Calculated properties

Crystal & Space group & System & Theory & Remark & Highest optical phonon frequency at Γ [cm-1] \\
\hline
Sn7Ge & Cm & at 6 GPa & DFT-PBEsol & without LO-TO splitting & 240 \\
Y$_{6}$P$_{3}$TeS$_{2}$ & C2/m & +3.38% shear strain between [100] and [010] & DFT-PBEsol & without LO-TO splitting & 351 \\